{"formula": "SrMg₁₄FeO₁₆", "sg": "Pmmm", "xc": "r2SCAN+U", "mean on site force constant (Sr) [N/m]": 332, "mean on site force constant (Mg) [N/m]": 163, "mean on site force constant (Fe) [N/m]": 226, "mean on site force constant (O) [N/m]": 180}
{"formula": "ordered BeTe₀.₅S₀.₅", "sg": "I4̄2d", "xc": "r2SCAN", "mean on site force constant (Be) [N/m]": 119, "mean on site force constant (Te) [N/m]": 166, "mean on site force constant (S) [N/m]": 166}